DFT results

Task: estimate the r²SCAN result for Ag2Ga6Al [R3, #146].
Answer: resistivity times mean free path along worst axis 10.9 ×10⁻¹⁶ Ω m²